## monoclinic ZrO2 (P21/c), Cl on O's site next to a vacancy of O, charge -2, spin 1/2, on the O site with 4 Zr at a mean 2.21 Å and the O site with 3 Zr at a mean 2.09 Å, about C1 symmetry, nucleus: Zr with 5 O at 2.13 to 2.45 Å and 1 Cl at 2.41 Å, 3.19 Å from the atom with the most spin
DD-PBE0 on HSE06 geometries results
remark: hardly checked against measurements for such a metal; much of the isotropic part may be the PAW potential's error; the isotropic part is numerically unsure by about 3 MHz; the orbital term is left out, and may be large; the isotropic part lacks core polarization
isotropic ⁹¹Zr hyperfine coupling a: -0.35 MHz